Computed values

HSE run on BN (F-43m), vacancy of B next to a vacancy of N, charge -1, spin 1/2, about Cs symmetry, nucleus: B with 4 N at 1.51 to 1.59 Å, 1.51 Å from the atom with the most spin (remark: in a test radical the isotropic part was over 25% off the all-electron value) finished: principal ¹¹B hyperfine value (smallest in size) = -13.2 MHz, principal ¹¹B hyperfine value (middle in size) = -20.7 MHz, principal ¹¹B hyperfine value (largest in size) = -21.5 MHz, core-polarization part of the isotropic ¹¹B hyperfine coupling = 2.12 MHz